## freestanding Hf0.5Zr0.5O2 membrane with (001) faces and 8 cation layers, derived from the polar oIII polymorph (Pca2_1), unpassivated surfaces, lateral cell optimized, polar direction c, Hf and Zr ordered in alternate layers, areas and face polarities refer to the film as cut
r²SCAN+rVV10 results
remark: not checked against measurements; the film left that phase as it relaxed, and what it became depends on the search
average bond length d_avg of O coordinated to 2 metal atoms at the surface with positive polarization charge: 1.98 Å
average q_Bader of O bound to 2 cations (P+ face): -1.24 e
average bond length d_avg of O coordinated to 4 metal atoms at the surface with positive polarization charge: 2.22 Å
average q_Bader of O bound to 4 cations (P+ face): -1.37 e